DFT results

| Crystal | System | Functional | Remark | Result |
|---|---|---|---|---|
| non-crystalline In–Ga–Zn oxide with [In]:[Ga]:[Zn] = 1:2:1 | O atom (neighbours Ga at 1.85 Å (which has 3 O), In at 2.16 Å (4 O), In at 2.22 Å (5 O); 3.43 Å from the defect) at an O vacancy (charge +1; the missing O was bonded to 2 Ga and 1 Zn; nearest metals Zn at 1.8 Å, Ga at 1.8 Å, Ga at 2.9 Å, Ga at 3.2 Å and Ga at 3.2 Å) | r2SCAN | a learned potential made the glass; this form is never the stable one in HSE06 | s-orbital spin population in the atom's PAW sphere 0.004 electrons; spin-up minus spin-down p occupancy of the atom's PAW sphere 0.055 electrons |
| amorphous InGaZnO4 | In atom (neighbours O at 2.07, 2.08, 2.15, 2.17 and 2.18 Å; nearest metal In at 3.19 Å; 4.97 Å from the defect) at an O vacancy (charge +1; the missing O was bonded to 2 In, 1 Ga and 1 Zn; nearest metals In at 2.1 Å, In at 2.2 Å, Ga at 2.4 Å, Zn at 2.5 Å and In at 3.2 Å) | r2SCAN | a learned potential made the glass; this form is never the stable one in HSE06 | s-orbital spin population in the atom's PAW sphere 0.002 electrons; spin-up minus spin-down p occupancy of the atom's PAW sphere 0.000 electrons; atomic d spin population ρ<sub>d</sub> within the PAW radius 0.001 electrons |
| amorphous Ga<sub>2</sub>O<sub>3</sub> (a-Ga<sub>2</sub>O<sub>3</sub>) | Ga atom (neighbours O at 1.91, 1.94, 1.94, 2.00 and 2.08 Å; nearest metal Ga at 2.84 Å; 5.34 Å from the defect) at interstitial H (charge 0; as a hydroxyl; nearest metals Ga at 2.2 Å, Ga at 2.6 Å, Ga at 2.7 Å, Ga at 2.7 Å and Ga at 2.7 Å) | r2SCAN | a learned potential made the glass; this form is never the stable one in HSE06 | s-orbital spin population in the atom's PAW sphere 0.005 electrons; spin-up minus spin-down p occupancy of the atom's PAW sphere 0.003 electrons; atomic d spin population ρ<sub>d</sub> within the PAW radius 0.001 electrons |
| non-crystalline In–Ga–Zn oxide with [In]:[Ga]:[Zn] = 3:2:1 | In atom (neighbours O at 2.05, 2.05, 2.10, 2.10 and 2.50 Å; nearest metal Ga at 3.00 Å; 3.97 Å from the defect) at an O vacancy (charge +1; the missing O was bonded to 3 In and 1 Ga; nearest metals Ga at 1.5 Å, In at 1.9 Å, In at 2.3 Å, In at 2.9 Å and Ga at 3.7 Å) | HSE06 on r2SCAN geometries | a learned potential made the glass; this form is never the stable one in HSE06 | s-orbital spin population in the atom's PAW sphere 0.003 electrons; spin-up minus spin-down p occupancy of the atom's PAW sphere 0.003 electrons; atomic d spin population ρ<sub>d</sub> within the PAW radius 0.001 electrons |